DFT results

Crystal	Space group	Case	Theory	Remark	net spin moment [Bohr magnetons per atom]
CoNiTi2O6	R3	-	GGA-PBEsol	not the ground state	0.50
FeRh	-	film with its surfaces parallel to the (110) planes, thickness: approx. 11 Å	GGA-PBE	-	2.12
cubic CuNi	Pm-3m	-	GGA-PBEsol	-	0.09
TiVO4	Pmn21	(010) surface, 11.1 Å film	r²SCAN	-	0.17